{"formula": "Al3 As3 In1 Sb1", "sg": "P3m1, #156", "case": "+3% equibiaxial strain in (10-10)", "xc": "HSE", "calculated band gap [eV]": 0.71}
{"formula": "zinc tin antimonide (ZnSnSb2)", "sg": "I-42d, #122", "case": "+2.4% equibiaxial strain in (001)", "xc": "r²SCAN", "strain normal to the (001) plane [%]": -2.304}
{"formula": "Pd1 Y3 Zn2", "sg": "P-3m1, #164", "xc": "PET-OMAD-S (machine-learned potential)", "volume [Å³/atom]": 21.4}
{"formula": "Al1 Ga3 N2 P2", "sg": "Cmm2, #35", "xc": "r²SCAN", "shear modulus (Hill average) [GPa]": 73.15, "Young's modulus (Hill average) [GPa]": 183.6, "Poisson's ratio (Hill average)": 0.255, "Vickers hardness (empirical estimate) [GPa]": 11.05, "longitudinal speed of sound in a polycrystal [km/s]": 7.089, "transverse speed of sound in a polycrystal [km/s]": 4.066}